•C≡Si3 center with H added close to the SiO2/4H-SiC{0001} interface of model 3, distance from interface 2 0.9 Å, within 4H-SiC, (000-1) C-face in contact with SiO2 / DFT (r2SCAN) (remark: one site in one model; this method missed its lab check) / length of the C-H bond, charge 0: 1.095 Å / harmonic wavenumber of the C-H stretching vibration for charge state 0: 3047 1/cm / C-H stretch wavenumber with anharmonic correction, charge 0: 2929 1/cm / harmonic C-D stretch wavenumber at charge state 0: 2237 1/cm / ν_anh(C-D), charge 0: 2173 1/cm